Simulation summary

When RuPS [P21/c] is calculated with r²SCAN, the electron DOS mass mde is 2.4 m_e, the effective density of states in the conduction band at room temperature is 9.3e+19 cm⁻³, the gap to the next-higher conduction band is 0.00 eV, the hole eff. mass is 0.83 m_e, the DOS effective mass m*_DOS (holes) is 1.3 m_e and the VB effective density of states at room temperature is 3.7e+19 cm⁻³.

We ran r²SCAN+rVV10 on C14H14N4O6 [P-1] and found that its electron DOS mass mde is 4.6 m_e, its effective density of states in the conduction band at room temperature is 2.5e+20 cm⁻³, its gap to the next-higher conduction band is 0.10 eV, its DOS effective mass m*_DOS (holes) is 20 m_e, its VB effective density of states at room temperature is 2.2e+21 cm⁻³ and its valence-band separation Ev1 − Ev2 is 0.38 eV.

We ran r²SCAN+rVV10 on Mg3SnCl8 [R-3m] and found that its electron DOS mass mde is 1.6 m_e, its effective density of states in the conduction band at room temperature is 5.1e+19 cm⁻³, its gap to the next-higher conduction band is 0.65 eV, its hole eff. mass is 1.6 m_e, its DOS effective mass m*_DOS (holes) is 7.1 m_e and its VB effective density of states at room temperature is 4.7e+20 cm⁻³.

When KAc(SeO3)2 [R-3] is calculated with r²SCAN, the electron DOS mass mde is 6.9 m_e, the effective density of states in the conduction band at room temperature is 4.6e+20 cm⁻³, the gap to the next-higher conduction band is 0.48 eV, the hole eff. mass is 1.6 m_e, the DOS effective mass m*_DOS (holes) is 1.7 m_e and the VB effective density of states at room temperature is 5.5e+19 cm⁻³.

When KTaI3Cl3 [R3m] is calculated with r²SCAN+rVV10, the electron DOS mass mde is 6.2 m_e, the effective density of states in the conduction band at room temperature is 3.9e+20 cm⁻³, the gap to the next-higher conduction band is 0.00 eV, the hole eff. mass is 1.2 m_e, the DOS effective mass m*_DOS (holes) is 3.1 m_e and the VB effective density of states at room temperature is 1.4e+20 cm⁻³.

When C14H13F2N3O2S [P-1] is calculated with r²SCAN+rVV10, the electron DOS mass mde is 4.3 m_e, the effective density of states in the conduction band at room temperature is 2.2e+20 cm⁻³, the gap to the next-higher conduction band is 0.09 eV, the hole eff. mass is 49 m_e, the DOS effective mass m*_DOS (holes) is 15 m_e and the VB effective density of states at room temperature is 1.4e+21 cm⁻³.

We ran r²SCAN on Sr3Lu2O6 [I4/mmm] and found that its electron DOS mass mde is 0.42 m_e, its effective density of states in the conduction band at room temperature is 6.8e+18 cm⁻³, its gap to the next-higher conduction band is 1.13 eV, its hole eff. mass is 2.0 m_e, its DOS effective mass m*_DOS (holes) is 5.9 m_e and its VB effective density of states at room temperature is 3.6e+20 cm⁻³.

We ran r²SCAN on Mo2CrSi6 [C222] and found that its electron DOS mass mde is 0.97 m_e, its effective density of states in the conduction band at room temperature is 2.4e+19 cm⁻³, its gap to the next-higher conduction band is 0.32 eV, its hole eff. mass is 0.47 m_e, its DOS effective mass m*_DOS (holes) is 0.45 m_e and its VB effective density of states at room temperature is 7.5e+18 cm⁻³.

When LaBiOSe2 [P4/nmm] is calculated with r²SCAN+rVV10, the electron DOS mass mde is 0.90 m_e, the effective density of states in the conduction band at room temperature is 2.2e+19 cm⁻³, the gap to the next-higher conduction band is 0.00 eV, the hole eff. mass is 0.23 m_e, the DOS effective mass m*_DOS (holes) is 1.2 m_e and the VB effective density of states at room temperature is 3.3e+19 cm⁻³.

When Na3CoSn3S8 [R-3m] is calculated with r²SCAN, the electron DOS mass mde is 1.8 m_e, the effective density of states in the conduction band at room temperature is 6.2e+19 cm⁻³, the energy distance to the next-lowest conduction band with the same spin orientation is 0.11 eV, the hole eff. mass is 2.0 m_e, the DOS effective mass m*_DOS (holes) is 4.1 m_e and the VB effective density of states at room temperature is 2.1e+20 cm⁻³.

When Li2Cu2IrO6 [C2/m] is calculated with r²SCAN, the electron DOS mass mde is 3.8 m_e, the effective density of states in the conduction band at room temperature is 1.8e+20 cm⁻³, the energy distance to the next-lowest conduction band with the same spin orientation is 0.09 eV, the hole eff. mass is 2.8 m_e, the DOS effective mass m*_DOS (holes) is 3.3 m_e and the VB effective density of states at room temperature is 1.5e+20 cm⁻³.

We ran r²SCAN+rVV10 on Rb2GeBr6 [Fm-3m] and found that its electron DOS mass mde is 0.33 m_e, its effective density of states in the conduction band at room temperature is 4.7e+18 cm⁻³, its gap to the next-higher conduction band is 4.50 eV, its hole eff. mass is 1.5 m_e, its DOS effective mass m*_DOS (holes) is 5.7 m_e and its VB effective density of states at room temperature is 3.4e+20 cm⁻³.